Calculations on Nb$_{5}$In$_{4}$CuO$_{20}$ (P$\bar{1}$) with r2SCAN yield a bulk elastic modulus of 160 GPa.
With r2SCAN, we obtain for SnGe2 (Pmma) a bulk elastic modulus of 58 GPa.